r²SCAN run on spinel CdAl2O4 (Fd-3m), (100) surface finished: surface energy = 1.4 J/m²